DFT-r2SCAN run on Zr₂CS MAX phase (space group P6₃/mmc, #194) finished: r2SCAN electron-phonon resistivity at 300 K in the lowest-resistivity direction = 13.40 μΩ·cm
DFT-r2SCAN run on Ni₃Be₂Si₂ (space group R-3m, #166) finished: r2SCAN electron-phonon resistivity at 300 K in the lowest-resistivity direction = 6.93 μΩ·cm, ratio of the largest to the smallest principal resistivity calculated with r2SCAN = 1.08, phonon-limited resistivity at 77 K from the Ziman formula (r2SCAN) = 0.59 μΩ·cm, temperature coefficient of the phonon-limited resistivity at 300 K = 0.43 % per K, Drude relaxation time at 300 K (r2SCAN) = 21.5 fs, plasma energy ħω_p (r2SCAN) = 5.59 eV
DFT-r2SCAN run on Ca2Pt2Hg (space group Immm) finished: r2SCAN electron-phonon resistivity at 300 K in the lowest-resistivity direction = 10.24 μΩ·cm
DFT-r2SCAN run on LiTh₂AlSi₂ (space group P-6m2, #187) finished: r2SCAN electron-phonon resistivity at 300 K in the lowest-resistivity direction = 18.93 μΩ·cm, ratio of the largest to the smallest principal resistivity calculated with r2SCAN = 3.35, phonon-limited resistivity at 77 K from the Ziman formula (r2SCAN) = 3.44 μΩ·cm, temperature coefficient of the phonon-limited resistivity at 300 K = 0.39 % per K, Drude relaxation time at 300 K (r2SCAN) = 24.9 fs, plasma energy ħω_p (r2SCAN) = 2.82 eV
DFT-r2SCAN run on BaLuTe₂ (space group R-3m, #166) finished: r2SCAN electron-phonon resistivity at 300 K in the lowest-resistivity direction = 24.86 μΩ·cm, ratio of the largest to the smallest principal resistivity calculated with r2SCAN = 1.24, phonon-limited resistivity at 77 K from the Ziman formula (r2SCAN) = 5.65 μΩ·cm, temperature coefficient of the phonon-limited resistivity at 300 K in r2SCAN = 0.343 % per K, Drude relaxation time at 300 K (r2SCAN) = 12.1 fs, plasma energy ħω_p (r2SCAN) = 3.91 eV
DFT-r2SCAN run on K₂PtC₆Sb₂ (space group P-3m1, #164) finished: r2SCAN electron-phonon resistivity at 300 K in the lowest-resistivity direction = 16.20 μΩ·cm, ratio of the largest to the smallest principal resistivity calculated with r2SCAN = 45.35, phonon-limited resistivity at 77 K from the Ziman formula (r2SCAN) = 3.98 μΩ·cm, temperature coefficient of the phonon-limited resistivity at 300 K in r2SCAN = 0.466 % per K, Drude relaxation time at 300 K (r2SCAN) = 19.1 fs, plasma energy ħω_p (r2SCAN) = 3.26 eV
DFT-r2SCAN run on Ti2TcPt (space group Fm-3m) finished: r2SCAN electron-phonon resistivity at 300 K in the lowest-resistivity direction = 32.40 μΩ·cm, ratio of the largest to the smallest principal resistivity calculated with r2SCAN = 1, phonon-limited resistivity at 77 K from the Ziman formula (r2SCAN) = 5.25 μΩ·cm, temperature coefficient of the phonon-limited resistivity at 300 K in r2SCAN = 0.36 % per K, Drude relaxation time at 300 K (r2SCAN) = 7.2 fs, plasma energy ħω_p (r2SCAN) = 4.57 eV
DFT-r2SCAN run on YOs₂Si₂ (space group I4/mmm, #139) finished: r2SCAN electron-phonon resistivity at 300 K in the lowest-resistivity direction = 14.22 μΩ·cm, ratio of the largest to the smallest principal resistivity calculated with r2SCAN = 1.43, phonon-limited resistivity at 77 K from the Ziman formula (r2SCAN) = 2.75 μΩ·cm, temperature coefficient of the phonon-limited resistivity at 300 K = 0.374 % per K, Drude relaxation time at 300 K (r2SCAN) = 12.0 fs, plasma energy ħω_p (r2SCAN) = 4.78 eV
DFT-r2SCAN run on Mg₂RhPd (space group Fm-3m, #225) finished: r2SCAN electron-phonon resistivity at 300 K in the lowest-resistivity direction = 3.85 μΩ·cm, ratio of the largest to the smallest principal resistivity calculated with r2SCAN = 1, phonon-limited resistivity at 77 K from the Ziman formula (r2SCAN) = 0.62 μΩ·cm, temperature coefficient of the phonon-limited resistivity at 300 K in r2SCAN = 0.365 % per K, Drude relaxation time at 300 K (r2SCAN) = 39.0 fs, plasma energy ħω_p (r2SCAN) = 5.71 eV
DFT-r2SCAN run on SrRh2Ga2 (space group I4/mmm) finished: r2SCAN electron-phonon resistivity at 300 K in the lowest-resistivity direction = 30.45 μΩ·cm, ratio of the largest to the smallest principal resistivity calculated with r2SCAN = 1.04, phonon-limited resistivity at 77 K from the Ziman formula (r2SCAN) = 5.73 μΩ·cm, temperature coefficient of the phonon-limited resistivity at 300 K in r2SCAN = 0.35 % per K, Drude relaxation time at 300 K (r2SCAN) = 27.1 fs, plasma energy ħω_p (r2SCAN) = 2.41 eV
DFT-r2SCAN run on ThTiGe₃ (space group P6₃/mmc, #194) finished: r2SCAN electron-phonon resistivity at 300 K in the lowest-resistivity direction = 32.86 μΩ·cm, ratio of the largest to the smallest principal resistivity calculated with r2SCAN = 1.46, phonon-limited resistivity at 77 K from the Ziman formula (r2SCAN) = 6.12 μΩ·cm, temperature coefficient of the phonon-limited resistivity at 300 K in r2SCAN = 0.37 % per K, Drude relaxation time at 300 K (r2SCAN) = 10.6 fs, plasma energy ħω_p (r2SCAN) = 3.33 eV
DFT-r2SCAN run on ZrNbTc (space group I4mm, #107) finished: r2SCAN electron-phonon resistivity at 300 K in the lowest-resistivity direction = 9.51 μΩ·cm
DFT-r2SCAN run on CeIrPN (space group P4/nmm, #129) finished: r2SCAN electron-phonon resistivity at 300 K in the lowest-resistivity direction = 34.33 μΩ·cm, ratio of the largest to the smallest principal resistivity calculated with r2SCAN = 9.57, phonon-limited resistivity at 77 K from the Ziman formula (r2SCAN) = 6.37 μΩ·cm, temperature coefficient of the phonon-limited resistivity at 300 K in r2SCAN = 0.39 % per K, Drude relaxation time at 300 K (r2SCAN) = 16.3 fs, plasma energy ħω_p (r2SCAN) = 2.47 eV
DFT-r2SCAN run on Ti₂O (space group Pnnm, #58) finished: r2SCAN electron-phonon resistivity at 300 K in the lowest-resistivity direction = 21.12 μΩ·cm, ratio of the largest to the smallest principal resistivity calculated with r2SCAN = 1.79, phonon-limited resistivity at 77 K from the Ziman formula (r2SCAN) = 1.69 μΩ·cm, temperature coefficient of the phonon-limited resistivity at 300 K in r2SCAN = 0.43 % per K, Drude relaxation time at 300 K (r2SCAN) = 24.4 fs, plasma energy ħω_p (r2SCAN) = 2.81 eV
DFT-r2SCAN run on ZrIn₃ (space group Pm-3m, #221) finished: r2SCAN electron-phonon resistivity at 300 K in the lowest-resistivity direction = 21.13 μΩ·cm, ratio of the largest to the smallest principal resistivity calculated with r2SCAN = 1, phonon-limited resistivity at 77 K from the Ziman formula (r2SCAN) = 4.40 μΩ·cm, temperature coefficient of the phonon-limited resistivity at 300 K in r2SCAN = 0.34 % per K, Drude relaxation time at 300 K (r2SCAN) = 5.4 fs, plasma energy ħω_p (r2SCAN) = 6.57 eV
DFT-r2SCAN run on LaNi₂B₂C (space group I4/mmm, #139) finished: r2SCAN electron-phonon resistivity at 300 K in the lowest-resistivity direction = 14.62 μΩ·cm, ratio of the largest to the smallest principal resistivity calculated with r2SCAN = 1.68, phonon-limited resistivity at 77 K from the Ziman formula (r2SCAN) = 2.05 μΩ·cm, temperature coefficient of the phonon-limited resistivity at 300 K in r2SCAN = 0.41 % per K, Drude relaxation time at 300 K (r2SCAN) = 13.8 fs, plasma energy ħω_p (r2SCAN) = 4.59 eV
DFT-r2SCAN run on NaNbMoB₆ (space group R3m, #160) finished: r2SCAN electron-phonon resistivity at 300 K in the lowest-resistivity direction = 14.86 μΩ·cm, ratio of the largest to the smallest principal resistivity calculated with r2SCAN = 1.26, phonon-limited resistivity at 77 K from the Ziman formula (r2SCAN) = 1.03 μΩ·cm, temperature coefficient of the phonon-limited resistivity at 300 K in r2SCAN = 0.508 % per K, Drude relaxation time at 300 K (r2SCAN) = 39.3 fs, plasma energy ħω_p (r2SCAN) = 2.69 eV
DFT-r2SCAN run on SrZnSi (space group P63/mmc) finished: r2SCAN electron-phonon resistivity at 300 K in the lowest-resistivity direction = 56.45 μΩ·cm
DFT-r2SCAN run on CoIrP (space group F-43m, #216) finished: r2SCAN electron-phonon resistivity at 300 K in the lowest-resistivity direction = 4.74 μΩ·cm, ratio of the largest to the smallest principal resistivity calculated with r2SCAN = 1, phonon-limited resistivity at 77 K from the Ziman formula (r2SCAN) = 0.69 μΩ·cm, temperature coefficient of the phonon-limited resistivity at 300 K in r2SCAN = 0.38 % per K, Drude relaxation time at 300 K (r2SCAN) = 22.7 fs, plasma energy ħω_p (r2SCAN) = 6.74 eV
DFT-r2SCAN run on RhAgH2 (space group R-3m) finished: r2SCAN electron-phonon resistivity at 300 K in the lowest-resistivity direction = 7.62 μΩ·cm, ratio of the largest to the smallest principal resistivity calculated with r2SCAN = 1.03, phonon-limited resistivity at 77 K from the Ziman formula (r2SCAN) = 0.97 μΩ·cm, temperature coefficient of the phonon-limited resistivity at 300 K = 0.52 % per K, Drude relaxation time at 300 K (r2SCAN) = 19.7 fs, plasma energy ħω_p (r2SCAN) = 5.69 eV
DFT-r2SCAN run on full-Heusler Ni₂ZrIn finished: r2SCAN electron-phonon resistivity at 300 K in the lowest-resistivity direction = 44.90 μΩ·cm, ratio of the largest to the smallest principal resistivity calculated with r2SCAN = 1, phonon-limited resistivity at 77 K from the Ziman formula (r2SCAN) = 8.92 μΩ·cm, temperature coefficient of the phonon-limited resistivity at 300 K in r2SCAN = 0.35 % per K, Drude relaxation time at 300 K (r2SCAN) = 6.2 fs, plasma energy ħω_p (r2SCAN) = 4.20 eV
DFT-r2SCAN run on TaSiAs (space group P4/nmm, #129) finished: r2SCAN electron-phonon resistivity at 300 K in the lowest-resistivity direction = 42.26 μΩ·cm, ratio of the largest to the smallest principal resistivity calculated with r2SCAN = 1.02, phonon-limited resistivity at 77 K from the Ziman formula (r2SCAN) = 5.90 μΩ·cm, temperature coefficient of the phonon-limited resistivity at 300 K in r2SCAN = 0.38 % per K, Drude relaxation time at 300 K (r2SCAN) = 15.1 fs, plasma energy ħω_p (r2SCAN) = 2.76 eV
DFT-r2SCAN run on CaBeSi (space group P-6m2, #187) finished: r2SCAN electron-phonon resistivity at 300 K in the lowest-resistivity direction = 29.34 μΩ·cm, ratio of the largest to the smallest principal resistivity calculated with r2SCAN = 1.77, phonon-limited resistivity at 77 K from the Ziman formula (r2SCAN) = 3.05 μΩ·cm, temperature coefficient of the phonon-limited resistivity at 300 K in r2SCAN = 0.43 % per K, Drude relaxation time at 300 K (r2SCAN) = 12.4 fs, plasma energy ħω_p (r2SCAN) = 3.39 eV
DFT-r2SCAN run on BaSn (space group Cmcm, #63) finished: r2SCAN electron-phonon resistivity at 300 K in the lowest-resistivity direction = 38.81 μΩ·cm, ratio of the largest to the smallest principal resistivity calculated with r2SCAN = 7.85, phonon-limited resistivity at 77 K from the Ziman formula (r2SCAN) = 14.46 μΩ·cm, temperature coefficient of the phonon-limited resistivity at 300 K in r2SCAN = 0.34 % per K, Drude relaxation time at 300 K (r2SCAN) = 26.8 fs, plasma energy ħω_p (r2SCAN) = 1.64 eV
DFT-r2SCAN run on CaIrAs (space group P2₁3, #198) finished: r2SCAN electron-phonon resistivity at 300 K in the lowest-resistivity direction = 43.83 μΩ·cm, ratio of the largest to the smallest principal resistivity calculated with r2SCAN = 1, phonon-limited resistivity at 77 K from the Ziman formula (r2SCAN) = 8.27 μΩ·cm, temperature coefficient of the phonon-limited resistivity at 300 K in r2SCAN = 0.354 % per K, Drude relaxation time at 300 K (r2SCAN) = 15.7 fs, plasma energy ħω_p (r2SCAN) = 2.67 eV
DFT-r2SCAN run on HoGa2 (space group P6/mmm) finished: r2SCAN electron-phonon resistivity at 300 K in the lowest-resistivity direction = 25.06 μΩ·cm, ratio of the largest to the smallest principal resistivity calculated with r2SCAN = 2.07, phonon-limited resistivity at 77 K from the Ziman formula (r2SCAN) = 6.50 μΩ·cm, temperature coefficient of the phonon-limited resistivity at 300 K = 0.344 % per K, Drude relaxation time at 300 K (r2SCAN) = 6.5 fs, plasma energy ħω_p (r2SCAN) = 4.98 eV
DFT-r2SCAN run on TiP-type HfP (space group P6₃/mmc, #194) finished: r2SCAN electron-phonon resistivity at 300 K in the lowest-resistivity direction = 24.20 μΩ·cm
DFT-r2SCAN run on Ba₃Ge₂C₆H₃ (space group P3m1, #156) finished: r2SCAN electron-phonon resistivity at 300 K in the lowest-resistivity direction = 11.61 μΩ·cm, ratio of the largest to the smallest principal resistivity calculated with r2SCAN = 196.06, phonon-limited resistivity at 77 K from the Ziman formula (r2SCAN) = 2.26 μΩ·cm, temperature coefficient of the phonon-limited resistivity at 300 K = 0.639 % per K, Drude relaxation time at 300 K (r2SCAN) = 38.0 fs, plasma energy ħω_p (r2SCAN) = 2.72 eV
DFT-r2SCAN run on Sc₄N₃S (space group C2/m, #12) finished: r2SCAN electron-phonon resistivity at 300 K in the lowest-resistivity direction = 17.56 μΩ·cm, ratio of the largest to the smallest principal resistivity calculated with r2SCAN = 1.23, phonon-limited resistivity at 77 K from the Ziman formula (r2SCAN) = 1.26 μΩ·cm, temperature coefficient of the phonon-limited resistivity at 300 K in r2SCAN = 0.46 % per K, Drude relaxation time at 300 K (r2SCAN) = 14.4 fs, plasma energy ħω_p (r2SCAN) = 4.23 eV
DFT-r2SCAN run on ScZrN₂ (space group P4/mmm, #123) finished: r2SCAN electron-phonon resistivity at 300 K in the lowest-resistivity direction = 10.14 μΩ·cm, ratio of the largest to the smallest principal resistivity calculated with r2SCAN = 1.09, electron-phonon resistivity at 77 K in the Ziman approximation = 0.57 μΩ·cm, temperature coefficient of the phonon-limited resistivity at 300 K in r2SCAN = 0.48 % per K, Drude relaxation time at 300 K (r2SCAN) = 10.3 fs, plasma energy ħω_p (r2SCAN) = 6.65 eV
DFT-r2SCAN run on ZrBe₂H₂ (space group P-3m1, #164) finished: r2SCAN electron-phonon resistivity at 300 K in the lowest-resistivity direction = 12.16 μΩ·cm, ratio of the largest to the smallest principal resistivity calculated with r2SCAN = 1.63, phonon-limited resistivity at 77 K from the Ziman formula (r2SCAN) = 1.11 μΩ·cm, temperature coefficient of the phonon-limited resistivity at 300 K in r2SCAN = 0.565 % per K, Drude transport lifetime τtr at T = 300 K = 92.1 fs, plasma energy ħω_p (r2SCAN) = 1.80 eV
DFT-r2SCAN run on V₃MoP₄ (space group P-6m2, #187) finished: r2SCAN electron-phonon resistivity at 300 K in the lowest-resistivity direction = 27.28 μΩ·cm, ratio of the largest to the smallest principal resistivity calculated with r2SCAN = 1.1, phonon-limited resistivity at 77 K from the Ziman formula (r2SCAN) = 2.02 μΩ·cm, temperature coefficient of the phonon-limited resistivity at 300 K = 0.43 % per K, Drude relaxation time at 300 K (r2SCAN) = 22.7 fs, plasma energy ħω_p (r2SCAN) = 2.72 eV